Calculated properties

| formula | system | method | remark | shortest bond length Y-O [Å] | longest bond length Y-O [Å] |
|---|---|---|---|---|---|
| hydroxylated (111) surface of bixbyite-type Y2O3 with a bridging OH coverage of 3.1 nm⁻² | surface Y atom (bonded to 5 O; 1.6 Å below the adsorbate-free surface's top heavy atom; one of 2 alike) beside the adsorbed product of the step O-H* + AlMe3 → O-AlMe2* + CH4, coverage 0.52 per nm² | r2SCAN+rVV10 | the product may have lower forms | 2.21 | 2.24 |